Simulation summary

* rutile (TiO$_{2}$), Ru$_\text{i}$: HSE (remark: a lower state may be missing; less sure for a partly filled d or f shell; the host's gap is unsure; this method missed its lab check) charge-state transition level (5+/4+) referenced to the VBM 1.32 eV, charge-state transition level (5+/4+) under the CBM 2.08 eV, charge-state transition level (2+/+) referenced to the VBM 3.27 eV, charge-state transition level (2+/+) under the CBM 0.14 eV
* an adatom of H on free-standing monolayer 1T-ZrS2: HSE (remark: a shallow level, mostly set by the cell's size; depends on the cell's size; such values missed their lab check) charge-state transition level (+/0) referenced to the VBM 1.79 eV, charge-state transition level (+/0) under the CBM 0.27 eV, (+1/0) transition level referenced to vacuum -5.32 eV